Simulation summary

TaCl5 on chlorinated r-TiO2(110) with terminal and bridging Cl densities of 2.6 and 2.6 nm⁻² (undissociated, 0.87 molecules/nm²) was studied in r2SCAN+rVV10, where its distortion energy of the surface on adsorption equals 0.77 eV, its adsorbate strain energy (distortion/interaction analysis) equals 0.93 eV, its adsorbate-surface interaction energy relative to the deformed fragments equals -2.77 eV, its non-local van der Waals contribution to the adsorption energy equals -0.57 eV, its change in zero-point energy upon adsorption equals 0.02 eV and its largest harmonic wavenumber of the adsorbed species equals 406 cm⁻¹.
the gas-phase EI fragmentation pathway SbOBr3 + e⁻ → SbOBr2 + Br⁺ + 2e⁻ was studied in ωB97M-V//ωB97X-D3(BJ) (remark: not checked against measurements), where its minimum energy thermochemically required for the reaction at 0 K equals 13.73 eV.
Within scalar-relativistic r2SCAN, an isolated neutral Ru–Pb atom pair (spin-polarized (unrestricted), lowest state found) is found to have a ⟨S²⟩ at 0.4 Å of 0.00, a ⟨S²⟩ at 0.45 Å of 2.01, a ⟨S²⟩ at 0.5 Å of 1.00, a ⟨S²⟩ at 0.6 Å of 0.00, a ⟨S²⟩ at 0.7 Å of 0.00 and a ⟨S²⟩ at 0.8 Å of 0.00.
Within DFT-PBEsol, Cr on Si's site in 3C-SiC (F-43m) (charge +2) (remark: from a small supercell, whose images affect the defect strongly) is found to have an interatomic separation r(Cr-C) for the 4 C atoms closest to Cr of 1.86 Å and a Cr–C bond-stretching stiffness for each of the 4 C atoms closest to Cr of 13.5 eV/Å².
Zn in an interstitial position in Al7GaN8 (Cm, monoclinic) (ordered alloy) was studied in DFT-r2SCAN, where its Bader charge of the Zn atom in charge state +2 equals 0.94 e, its Bader charge of the Zn atom in charge state 0 equals 0.15 e and its Bader charge of the Zn atom in charge state -2 equals 0.51 e.
CuPt7 (Fm-3m, cubic) was studied in r2SCAN + SOC + Boltzmann transport (remark: the same calculation in r2SCAN missed its lab check), where its λ_mfp at 295 K, from ρλ/ρe-ph equals 4.37 nm and its current-weighted electron MFP at 295 K equals 5.41 nm.
the elementary step NH2* + O* → NH* + OH* on Al/Sc-terminated Al3Sc(111) was studied in optB88-vdW//rev-vdW-DF2 (remark: the same calculation in rev-vdW-DF2 missed its lab check), where its activation energy relative to the separately adsorbed reactants equals 1.10 eV.
Within DFT-r2SCAN, an O atom (bonded to 3 Ga and 1 Zn; 2.74 Å from the defect) at interstitial H (charge +1; as a hydroxyl; nearest metals Zn at 2.2 Å, Zn at 2.4 Å, Zn at 2.5 Å, Ga at 2.7 Å and Zn at 2.9 Å) in amorphous Ga-Zn mixed oxide with a molar Ga-to-Zn ratio of 2:1 (remark: not checked against measurements; a learned potential made the glass; without the cell's charged background, about 0.2 eV higher per unit of positive charge; with the core hole its sign may differ) is found to have an initial-state contribution to the O 1s binding energy shift from the average over O atoms in the defect-free film of -0.38 eV and an O 1s BE shift (initial state only, same atom, defective minus pristine) of 0.11 eV.
The reaction O-H* + SiPh(OMe)3 → O-SiPh(OMe)2* + MeOH (SiPh(OMe)3 = trimethoxy(phenyl)silane) on a-HfO2 slab with 6.7 surface OH per nm² (1.19 nm² surface unit cell) was studied in r2SCAN+rVV10 (remark: this method missed its lab check on barriers; one patch of a glass that a learned potential made; the saddle covers only part of the step), where its ETS − E(separated reactants) equals -0.93 eV.
An O atom (bonded to 1 In, 1 Ga and 2 Zn; 2.83 Å from the defect) at an O vacancy (charge +2; the missing O was bonded to 2 In, 1 Ga and 1 Zn; nearest metals Ga at 2.1 Å, Zn at 2.4 Å, In at 2.4 Å, In at 2.6 Å and Ga at 3.2 Å) in amorphous mixed oxide of indium, gallium and zinc in the atomic proportions 2:1:2 was studied in DFT-r2SCAN (remark: such values missed their lab check; a learned potential made the glass), where its C_Q(¹⁷O) equals 3.76 MHz and its quadrupolar asymmetry equals 0.87.
Within scalar-relativistic MP2, an isolated neutral V–Hf atom pair (lowest-energy electronic solution found, head-on encounter, energy as ECM) (remark: not checked against measurements) is found to have a classical turning point at 300 eV of 0.828 Å, a classical turning point at 1000 eV of 0.618 Å and a classical turning point at 3000 eV of 0.4449 Å.
Within r2SCAN+rVV10 with HSE06 band edges, a F atom occupying an As lattice site in AlIn3As4 (P-43m, cubic) (atomically ordered alloy, growth limit most favourable to defect formation, fluorine and arsenic chemical potentials of -5.05 and -0.72 eV, respectively, measured from the elements) (remark: not checked against measurements) is found to have an E_form at the VBM (q = +2) of 1.37 eV, an E_form at the VBM (q = +1) of 2.00 eV, an E_form at the VBM (q = 0) of 2.12 eV, an E_form at the VBM (q = -1) of 3.39 eV, an E_form at the VBM (q = -2) of 4.74 eV and an energy of defect formation with the Fermi level at the gap centre of 2.12 eV.